DFT results

rock salt SiC was studied in WC (remark: doubtful: it includes the strain energy of another functional's geometry), where its energy relative to the P63mc (form 1) structure equals 686.4 meV/atom.